amorphous Ga-Zn-O with Ga:Zn = 1:5, O atom (bonded to 4 Zn; 3.38 Å from the defect) at interstitial H (charge +1; as a hydroxyl; nearest metals Zn at 2.4 Å, Zn at 2.4 Å, Zn at 2.5 Å, Zn at 2.6 Å and Zn at 2.8 Å) by r2SCAN (remark: such values missed their lab check; a learned potential made the glass; includes a lasting rearrangement of the glass; the sign means little, as η is near 1) -> quadrupole coupling C_Q of ¹⁷O -1.14 MHz, field-gradient asymmetry η 0.92
amorphous Ga-Zn-O with Ga:Zn = 1:1, O atom (bonded to 1 Ga and 2 Zn; 3.48 Å from the defect) at an O vacancy with one H 4.0 Å away (charge -1; as H on metal; the missing O was bonded to 2 Ga and 2 Zn; the metals nearest to the vacant site are Ga at 1.3 Å, Zn at 1.8 Å, Zn at 2.1 Å, Zn at 3.2 Å and Zn at 3.4 Å) by r2SCAN (remark: such values missed their lab check; a learned potential made the glass; metals trap two of the electrons) -> quadrupole coupling C_Q of ¹⁷O 4.31 MHz, field-gradient asymmetry η 0.54
amorphous multicomponent oxide with In, Ga and Zn cations in a mole ratio of 2:3:1, O atom (bonded to 2 In and 1 Ga at 1.88 to 2.18 Å), pristine structure from quench run 3 by r2SCAN with semicore states (remark: such values missed their lab check; a learned potential made the glass) -> quadrupole coupling C_Q of ¹⁷O 3.58 MHz
amorphous In-Ga-O with In:Ga = 1:2, O atom (bonded to 2 In and 1 Ga at 1.81 to 2.20 Å), pristine structure from quench run 6 by LAK on r2SCAN geometries (remark: such values missed their lab check; a learned potential made the glass) -> quadrupole coupling C_Q of ¹⁷O 5.16 MHz
low-density a-InGaZnO₄ model with ρ = 5.53 g·cm⁻³, O atom (bonded to 2 Ga; to 2 Ga and 1 Zn without the defect; 3.51 Å from the defect) at an O vacancy (charge +2; the missing O was bonded to 1 In, 1 Ga and 2 Zn; nearest metals Zn at 1.5 Å, Ga at 2.3 Å, In at 2.4 Å, Ga at 3.2 Å and Zn at 3.3 Å) by r2SCAN (remark: such values missed their lab check; a learned potential made the glass) -> quadrupole coupling C_Q of ¹⁷O 4.63 MHz, field-gradient asymmetry η 0.75
amorphous multicomponent oxide with In, Ga and Zn cations in a mole ratio of 3:1:1, O atom (bonded to 4 In at 2.12 to 2.25 Å), pristine structure from quench run 8 by r2SCAN with semicore states (remark: such values missed their lab check; a learned potential made the glass; the sign means little, as η is near 1) -> quadrupole coupling C_Q of ¹⁷O -3.29 MHz
amorphous In-Zn-O with In:Zn = 1:2, O atom (neighbours Zn at 1.99 Å (which has 4 O), In at 2.08 Å (5 O), In at 2.14 Å (5 O); 2.47 Å from the defect) at an O vacancy holding one H (charge -1; as H on metal; the missing O was bonded to 2 In and 2 Zn; nearest metals In at 1.9 Å, Zn at 2.1 Å, Zn at 2.1 Å, In at 2.2 Å and Zn at 3.5 Å) by r2SCAN (remark: such values missed their lab check; a learned potential made the glass; it may ionize in a larger cell; metals trap two of the electrons, and in HSE06 such forms are almost never as stable as charge +1; the sign means little, as η is near 1) -> quadrupole coupling C_Q of ¹⁷O -5.37 MHz, field-gradient asymmetry η 0.94
amorphous multicomponent oxide with In, Ga and Zn cations in a mole ratio of 5:1:3, O atom (bonded to 2 In, 1 Ga and 1 Zn; 2.69 Å from the defect) at an O vacancy with one H 3.8 Å away (charge -1; as H on metal; the missing O was bonded to 1 Ga and 2 Zn; the metals nearest to the vacant site are In at 1.6 Å, In at 1.8 Å, Zn at 1.9 Å, Zn at 3.5 Å and In at 3.6 Å) by HSE06 on r2SCAN geometries (remark: such values missed their lab check; a learned potential made the glass; it may ionize in a larger cell; metals trap two of the electrons, and in HSE06 such forms are almost never as stable as charge +1) -> quadrupole coupling C_Q of ¹⁷O -3.41 MHz
amorphous In-Ga oxide (In:Ga = 1:5), O atom (bonded to 1 In and 2 Ga; to 1 In and 1 Ga without the defect; 2.52 Å from the defect) at an O vacancy holding one H (charge -1; as H on metal; the missing O was bonded to 4 Ga; nearest metals Ga at 1.4 Å, Ga at 1.8 Å, Ga at 2.3 Å, Ga at 2.5 Å and Ga at 3.3 Å) by LAK on r2SCAN geometries (remark: such values missed their lab check; a learned potential made the glass; it may ionize in a larger cell; metals trap two of the electrons, and in HSE06 such forms are almost never as stable as charge +1) -> quadrupole coupling C_Q of ¹⁷O 5.94 MHz
amorphous In-Zn-O with In:Zn = 5:1, O atom (bonded to 4 In at 2.14 to 2.26 Å), pristine structure from quench run 5 by r2SCAN with semicore states (remark: such values missed their lab check; a learned potential made the glass; the sign means little, as η is near 1) -> quadrupole coupling C_Q of ¹⁷O -1.85 MHz
amorphous In-Ga-O with In:Ga = 2:1, O atom (bonded to 4 In; 3.80 Å from the defect) at interstitial H (charge -1; as a hydroxyl; nearest metals Ga at 2.3 Å, In at 2.4 Å, In at 2.5 Å, In at 2.7 Å and In at 2.8 Å) by r2SCAN (remark: such values missed their lab check; a learned potential made the glass; it may ionize in a larger cell; metals trap two of the electrons, and in HSE06 such forms are almost never as stable as charge +1) -> quadrupole coupling C_Q of ¹⁷O -1.32 MHz, field-gradient asymmetry η 0.76
amorphous multicomponent oxide with In, Ga and Zn cations in a mole ratio of 1:4:1, O atom (bonded to 3 Ga and 1 Zn; 2.50 Å from the defect) at an O vacancy holding one H (charge -1; as H on metal; the missing O was bonded to 2 Ga; nearest metals Ga at 1.9 Å, Ga at 2.3 Å, Zn at 2.6 Å, Ga at 2.9 Å and Zn at 3.0 Å) by LAK on r2SCAN geometries (remark: such values missed their lab check; a learned potential made the glass; metals trap two of the electrons, and in HSE06 such forms are almost never as stable as charge +1) -> quadrupole coupling C_Q of ¹⁷O 1.94 MHz
amorphous multicomponent oxide with In, Ga and Zn cations in a mole ratio of 1:3:6, O atom (neighbours Ga at 1.88 Å (which has 4 O), Zn at 2.06 Å (4 O), Zn at 2.09 Å (4 O), In at 2.17 Å (5 O); 2.38 Å from the defect) at an O vacancy (charge +2; the missing O was bonded to 1 Ga and 3 Zn; nearest metals Zn at 2.2 Å, Ga at 2.3 Å, Zn at 2.5 Å, Zn at 2.6 Å and Ga at 3.1 Å) by HSE06 on r2SCAN geometries (remark: such values missed their lab check; a learned potential made the glass; includes a lasting rearrangement of the glass) -> quadrupole coupling C_Q of ¹⁷O -2.23 MHz, field-gradient asymmetry η 0.82
amorphous multicomponent oxide with In, Ga and Zn cations in a mole ratio of 1:2:1, O atom (bonded to 2 In, 1 Ga and 1 Zn; 2.90 Å from the defect) at an O vacancy (charge 0; the missing O was bonded to 1 In and 2 Zn; nearest metals Zn at 1.6 Å, In at 1.6 Å, Zn at 1.9 Å, Ga at 3.4 Å and Ga at 3.6 Å) by r2SCAN (remark: such values missed their lab check; a learned potential made the glass; the sign means little, as η is near 1) -> quadrupole coupling C_Q of ¹⁷O 1.86 MHz, field-gradient asymmetry η 0.98
amorphous Ga-Zn-O with Ga:Zn = 5:1, O atom (bonded to 3 Ga; 3.14 Å from the defect) at an O vacancy (charge 0; the missing O was bonded to 1 Ga and 2 Zn; nearest metals Ga at 1.5 Å, Zn at 1.6 Å, Zn at 2.5 Å, Ga at 3.2 Å and Ga at 3.5 Å) by HSE06 on r2SCAN geometries (remark: such values missed their lab check; a learned potential made the glass) -> quadrupole coupling C_Q of ¹⁷O 6.06 MHz
amorphous multicomponent oxide with In, Ga and Zn cations in a mole ratio of 2:1:2, O atom (bonded to 1 In, 1 Ga and 2 Zn; 3.56 Å from the defect) at interstitial H (charge -1; as a hydroxyl; nearest metals In at 2.7 Å, Zn at 2.7 Å, Zn at 2.7 Å, Ga at 2.9 Å and Zn at 3.0 Å) by HSE06 on r2SCAN geometries (remark: such values missed their lab check; a learned potential made the glass; metals trap two of the electrons, and in HSE06 such forms are almost never as stable as charge +1; includes a lasting rearrangement of the glass; the sign means little, as η is near 1) -> quadrupole coupling C_Q of ¹⁷O -3.30 MHz
amorphous multicomponent oxide with In, Ga and Zn cations in a mole ratio of 3:2:1, O atom (bonded to 2 Ga and 1 Zn; to 1 In, 2 Ga and 1 Zn without the defect; 2.62 Å from the defect) at an O vacancy holding two H (charge 0; as two H on metals; the missing O was bonded to 2 In, 1 Ga and 1 Zn; nearest metals Zn at 1.7 Å, Ga at 2.0 Å, In at 2.8 Å, In at 2.8 Å and In at 3.2 Å) by LAK on r2SCAN geometries (remark: such values missed their lab check; a learned potential made the glass; includes a lasting rearrangement of the glass) -> quadrupole coupling C_Q of ¹⁷O 4.45 MHz
amorphous In-Ga-O with In:Ga = 1:1, O atom (bonded to 3 Ga; 2.49 Å from the defect) at interstitial H (charge -1; as H on metal; nearest metals Ga at 1.7 Å, In at 1.9 Å, Ga at 2.9 Å, Ga at 3.0 Å and In at 3.5 Å) by r2SCAN (remark: such values missed their lab check; a learned potential made the glass; usually not the lowest form at this charge) -> quadrupole coupling C_Q of ¹⁷O 4.85 MHz, field-gradient asymmetry η 0.46
amorphous Ga-Zn oxide (Ga:Zn = 2:1), O atom (bonded to 3 Ga and 1 Zn at 1.86 to 2.17 Å), defect-free, quenched sample 6 by r2SCAN with semicore states (remark: such values missed their lab check; a learned potential made the glass) -> quadrupole coupling C_Q of ¹⁷O -2.02 MHz
amorphous In-Zn-O with In:Zn = 1:5, O atom (bonded to 1 In and 3 Zn; 3.97 Å from the defect) at an O vacancy holding two H (charge +2; as one H on metal and a hydroxyl; the missing O was bonded to 2 In and 2 Zn; nearest metals Zn at 1.8 Å, In at 2.4 Å, In at 2.4 Å, Zn at 2.8 Å and Zn at 3.6 Å) by LAK on r2SCAN geometries (remark: such values missed their lab check; a learned potential made the glass) -> quadrupole coupling C_Q of ¹⁷O 1.82 MHz
amorphous In-Zn-O with In:Zn = 2:1, O atom (bonded to 2 In and 2 Zn; 3.18 Å from the defect) at an O vacancy with one H 2.5 Å away (charge -1; as H on metal; the missing O was bonded to 4 In; the metals nearest to the vacant site are In at 1.6 Å, In at 1.9 Å, In at 2.4 Å, In at 2.6 Å and Zn at 3.6 Å) by r2SCAN (remark: such values missed their lab check; a learned potential made the glass; it may ionize in a larger cell; metals trap two of the electrons, and in HSE06 such forms are almost never as stable as charge +1) -> quadrupole coupling C_Q of ¹⁷O 1.13 MHz, field-gradient asymmetry η 0.68
amorphous Ga-Zn-O with Ga:Zn = 1:2, O atom (bonded to 1 Ga and 3 Zn; 3.72 Å from the defect) at interstitial H (charge +1; as a hydroxyl; nearest metals Zn at 2.3 Å, Zn at 2.5 Å, Ga at 2.6 Å, Zn at 2.8 Å and Ga at 2.9 Å) by r2SCAN (remark: such values missed their lab check; a learned potential made the glass; includes a lasting rearrangement of the glass; the sign means little, as η is near 1) -> quadrupole coupling C_Q of ¹⁷O 2.41 MHz, field-gradient asymmetry η 1
Ga₂O₃ in the amorphous phase, O atom (bonded to 3 Ga; 3.10 Å from the defect) at an O vacancy (charge +2; the missing O was bonded to 3 Ga; nearest metals Ga at 2.2 Å, Ga at 2.5 Å, Ga at 2.5 Å, Ga at 3.0 Å and Ga at 3.6 Å) by HSE06 on r2SCAN geometries (remark: such values missed their lab check; a learned potential made the glass) -> quadrupole coupling C_Q of ¹⁷O 4.81 MHz